Computed values

Task: estimate the DD-PBE0 on HSE06 geometries result for F on N's site next to Mg on Ga's site in wurtzite GaN (space group P63mc) (charge 0, spin 1/2, about C1 symmetry, nucleus: Ga with 4 N at 1.94 to 1.95 Å, 3.15 Å from the atom with the most spin) (remark: this charge is never the stable one; the isotropic part lacks core polarization).
Answer: isotropic ⁶⁹Ga hyperfine coupling a 73.1 MHz and axial ⁶⁹Ga hyperfine coupling b (A∥ = a + 2b) 3.18 MHz